First-principles data

Formula & Symmetry & System & Theory & Remark & Defect formation enthalpy ΔH$_{f}$ [eV] \\
\hline
Cd$_{5}$Hg$_{2}$ZnS$_{8}$ & P1 & Hg$_{\mathrm{Cd}}^{0}$ (site 3 of 5), 32-atom supercell, referenced to the pure elements & r2SCAN+rVV10 & doubtful: it includes the strain energy of another functional's geometry & 1.19 \\
CoSe & P$\bar{3}$m1 & Co$_{\mathrm{i}}^{0}$, 36-atom cell, Co-rich growth conditions & PET-OMat-S (machine-learned potential) & doubtful: it includes the strain energy of another functional's geometry & 1.26 \\